First-principles data

r2SCAN-D4//PBE0-D3(BJ) predicts that the gas-phase reaction InCl2(NHEt) → InHCl2 + HN=CHMe (remark: not checked against measurements) has a reaction enthalpy ΔH<sub>r</sub> at T = 298 K of 92.1 kJ mol⁻¹.